Calculated properties

r²SCAN run on Y12Rh6In in Im-3 finished: optical absorption per unit volume of a small spherical particle in water between 400 and 700 nm = 16 μm²/μm³, optical absorption per unit volume of a small spherical particle in water between 700 and 1350 nm = 5.0 μm²/μm³
r²SCAN run on MgGaAlO4 in P4122 finished: bandgap pressure coefficient αP = 46.7 meV/GPa, calculated band-gap deformation potential dE_g/d ln V = -9.57 eV, calculated direct band gap deformation potential ∂Eg,dir/∂ln V = -9.75 eV, B = 205 GPa
r2SCAN + spin-orbit coupling run on Mg3SeO6 in R-3 finished: band gap Eg including spin-orbit coupling (r2SCAN) = 3.35 eV
r²SCAN run on NbV4Mo3 in Pmmm, no. 47 finished: niobium 4d occupation number per atom = 4.4, DOS-weighted average of E − EF over occupied Nb 4d states = -1.88 eV, vanadium 3d occupation number per atom = 3.9, DOS-weighted average of E − EF over occupied V 3d states = -1.49 eV, molybdenum 4d occupation number per atom = 5.4, DOS-weighted average of E − EF over occupied Mo 4d states = -2.10 eV
r2SCAN+rVV10 run on C2O2N2Br2 in P2_12_12_1, no. 19 finished: E_above_hull = 750 meV atom⁻¹, cohesive energy (E_coh) = 3.99 eV atom⁻¹, density = 2.82 g/cm3
r²SCAN run on FeSn in Pmma finished: N_3d(EF) of Fe in states/(eV·Fe atom) = 0.54, N_5s(EF) of Sn in states/(eV·Sn atom) = 0.076, N_5p(EF) of Sn in states/(eV·Sn atom) = 0.29
r²SCAN run on Sc3Zr8 in C2/m, no. 12 finished: bare plasma frequency ωpl = 2.99 eV, root-mean-square Fermi velocity = 2.30 ×10⁵ m/s, resistivity–mean free path product (ρλ) = 13.9 ×10⁻¹⁶ Ω m², lowest plasma frequency ωp = 2.85 eV, maximum plasma energy ħω_p = 3.23 eV, resistivity–mean free path product along the best axis = 12.5 ×10⁻¹⁶ Ω m²
r²SCAN run on LiGdW2O8 in P2/c, no. 13 finished: gadolinium 5d occupation number per atom = 1.1, centre of gravity of the occupied Gd 5d states with respect to the top of the valence band = -2.87 eV, gadolinium 4f occupation number per atom = 7.1, centre of gravity of the occupied Gd 4f states with respect to the top of the valence band = -2.03 eV, tungsten 5d occupation number per atom = 3.0, centre of gravity of the occupied W 5d states with respect to the top of the valence band = -3.86 eV
r2SCAN+U run on Na3Co(CO3)2Cl in Fd-3 finished: absolute value of the nuclear quadrupole coupling constant of cobalt = 95.0 MHz, highest NQR transition frequency for Co = 20.4 MHz, principal component of the electric field gradient at the carbon site = 3.05 ×10²¹ V/m², asymmetry parameter of the electric field gradient at C = 0.00, principal component of the electric field gradient at the oxygen site = -13.0 ×10²¹ V/m², asymmetry parameter of the electric field gradient at O = 0.96
r²SCAN run on MnCuAl2 in P4/mmm, no. 123 finished: shortest Cu–Al distance = 2.62 Å, shortest Mn–Al distance = 2.62 Å
r2SCAN+rVV10 run on CdMnIn4Se8 in P-4, no. 81 finished: ΔHf = -0.7 eV atom⁻¹
r2SCAN+U run on Ba2FeSnO6 in Fm-3m finished: shortest Fe–O distance = 1.98 Å, shortest Sn–O distance = 2.07 Å, shortest Ba–O distance = 2.87 Å